## Mn2VPO7 (space group Cm)
DFT-PBE results
magnetization M: 0.91 μB per atom

## GaIn$_2$As$_2$Sb (space group P3m1), Va$_{\mathrm{In}}^{0}$ defect (next to 4 As), 24-atom cell, from the pure elements
PBE+D3(BJ) results
defect formation energy: 2.65 eV

## Co$_2$ThSi$_2$ (space group I4/mmm), (100) slab, 8.0 Å film
DFT (r2SCAN) results
N(E) within ~0.2 eV of E$_F$: 0.514 states/eV per atom
maximum local spin moment: 0.000 μ_B

## In$_2$PSb, (11-20) film, about 9 Å thick ({110} on the underlying cubic axes)
revPBE+D3(BJ) results
electron affinity (EA): 3.81 eV

## fcc Au, (001) slab, 22.4 Å film
DFT (r2SCAN) results
N(E) within ~0.2 eV of E$_F$: 0.255 states/eV per atom

## CuCo (space group Pmmn), (001) slab, 10.0 Å film
DFT-PBEsol results
mean nearest-neighbour distance: 2.413 Å
film thickness measured between the outermost atomic centers: 8.705 Å
closest atom–atom distance: 2.395 Å

## In$_3$PAs$_2$ (space group I-4m2), (100) slab, 6.4 Å film
DFT-PBEsol results
ionization potential: 4.98 eV

## SnGe$_2$Se$_3$ (space group P3m1), (11-20) slab, 8.0 Å film
rSCAN results
remark: doubtful: it includes the strain energy of another functional's geometry
surface energy per unit area: 0.14 J m-2